{"formula": "indium gallium oxide (amorphous, 3 In per 1 Ga)", "case": "In atom (bonded to 6 O at 2.04 to 2.42 Å), defect-free, quenched sample 3", "xc": "r2SCAN meta-GGA", "remark": "such values missed their lab check, which had only other elements; a learned potential made the glass", "quadrupole coupling constant C_Q of ¹¹⁵In [MHz]": -280, "quadrupolar asymmetry parameter η_Q": 0.24}
{"formula": "amorphous indium gallium zinc oxide with an atomic ratio of In:Ga:Zn = 10:1:1", "case": "In atom (bonded to 7 O; to 6 O without the defect; 3.90 Å from the defect) at an O vacancy holding one H (charge -1; as H on metal; the missing O was bonded to 3 In; nearest metals In at 2.1 Å, In at 2.2 Å, In at 2.4 Å, Ga at 2.9 Å and In at 3.5 Å)", "xc": "HSE06 on r2SCAN geometries", "remark": "such values missed their lab check, which had only other elements; a learned potential made the glass; it may ionize in a larger cell; metals trap two of the electrons, and in HSE06 such forms are almost never as stable as charge +1; includes a lasting rearrangement of the glass", "quadrupole coupling constant C_Q of ¹¹⁵In [MHz]": 141}
{"formula": "InGaZnO4 (amorphous, low density, 5.53 g/cm³)", "case": "In atom (bonded to 5 O; 3.87 Å from the defect) at interstitial H (charge -1; as H on metal; nearest metals Zn at 1.7 Å, In at 1.9 Å, Zn at 2.9 Å, In at 2.9 Å and In at 3.4 Å)", "xc": "HSE06 on r2SCAN geometries", "remark": "such values missed their lab check, which had only other elements; a learned potential made the glass; usually not the lowest form at this charge", "quadrupole coupling constant C_Q of ¹¹⁵In [MHz]": 294}
{"formula": "amorphous indium gallium zinc oxide with an atomic ratio of In:Ga:Zn = 3:1:1", "case": "In atom (bonded to 5 O; to 6 O without the defect; 2.56 Å from the defect) at an O vacancy (charge +2; the missing O was bonded to 4 In; nearest metals In at 2.3 Å, In at 2.4 Å, In at 2.5 Å, In at 2.6 Å and In at 3.6 Å)", "xc": "r2SCAN meta-GGA", "remark": "such values missed their lab check, which had only other elements; a learned potential made the glass", "quadrupole coupling constant C_Q of ¹¹⁵In [MHz]": -221, "quadrupolar asymmetry parameter η_Q": 0.23}
{"formula": "indium gallium oxide (amorphous, 1 In per 2 Ga)", "case": "In atom (bonded to 5 O at 2.08 to 2.21 Å), defect-free, quenched sample 2", "xc": "LAK on r2SCAN geometries", "remark": "such values missed their lab check, which had only other elements; a learned potential made the glass; the sign means little, as η is near 1", "quadrupole coupling constant C_Q of ¹¹⁵In [MHz]": -193}
{"formula": "amorphous indium gallium zinc oxide with an atomic ratio of In:Ga:Zn = 3:1:2", "case": "In atom (bonded to 5 O; 3.28 Å from the defect) at interstitial H (charge -1; as H on metal; nearest metals In at 1.8 Å, Ga at 2.2 Å, Zn at 2.3 Å, In at 3.1 Å and In at 3.3 Å)", "xc": "r2SCAN meta-GGA", "remark": "such values missed their lab check, which had only other elements; a learned potential made the glass; usually not the lowest form at this charge; the sign means little, as η is near 1", "quadrupole coupling constant C_Q of ¹¹⁵In [MHz]": -160, "quadrupolar asymmetry parameter η_Q": 0.93}
{"formula": "indium zinc oxide (amorphous, 1 In per 1 Zn)", "case": "In atom (bonded to 6 O at 2.12 to 2.35 Å), defect-free, quenched sample 2", "xc": "LAK on r2SCAN geometries", "remark": "such values missed their lab check, which had only other elements; a learned potential made the glass", "quadrupole coupling constant C_Q of ¹¹⁵In [MHz]": 225}
{"formula": "amorphous In-Ga-Zn oxide (In:Ga:Zn = 5:1:6)", "case": "In atom (bonded to 5 O; 2.95 Å from the defect) at interstitial H (charge -1; as H on metal; nearest metals Zn at 1.7 Å, Zn at 1.8 Å, In at 2.6 Å, In at 2.9 Å and Ga at 3.0 Å)", "xc": "HSE06 on r2SCAN geometries", "remark": "such values missed their lab check, which had only other elements; a learned potential made the glass; usually not the lowest form at this charge", "quadrupole coupling constant C_Q of ¹¹⁵In [MHz]": 347}
{"formula": "amorphous indium gallium zinc oxide with an atomic ratio of In:Ga:Zn = 4:2:3", "case": "In atom (bonded to 6 O; 2.95 Å from the defect) at interstitial H (charge -1; as a hydroxyl; nearest metals Zn at 2.4 Å, In at 2.6 Å, In at 2.6 Å, In at 3.0 Å and In at 3.0 Å)", "xc": "HSE06 on r2SCAN geometries", "remark": "such values missed their lab check, which had only other elements; a learned potential made the glass; it may ionize in a larger cell; metals trap two of the electrons, and in HSE06 such forms are almost never as stable as charge +1; includes a lasting rearrangement of the glass; the sign means little, as η is near 1", "quadrupole coupling constant C_Q of ¹¹⁵In [MHz]": 67}
{"formula": "amorphous indium gallium zinc oxide with an atomic ratio of In:Ga:Zn = 2:2:1", "case": "In atom (bonded to 5 O; 2.75 Å from the defect) at interstitial H (charge +1; as a hydroxyl; nearest metals Ga at 2.3 Å, Ga at 2.4 Å, Ga at 2.6 Å, Zn at 2.7 Å and In at 2.7 Å)", "xc": "LAK on r2SCAN geometries", "remark": "such values missed their lab check, which had only other elements; a learned potential made the glass; the sign means little, as η is near 1", "quadrupole coupling constant C_Q of ¹¹⁵In [MHz]": 114}
{"formula": "indium gallium oxide (amorphous, 1 In per 1 Ga)", "case": "In atom (bonded to 5 O at 2.03 to 2.21 Å), defect-free, quenched sample 1", "xc": "r2SCAN with semicore states", "remark": "such values missed their lab check, which had only other elements; a learned potential made the glass", "quadrupole coupling constant C_Q of ¹¹⁵In [MHz]": 285}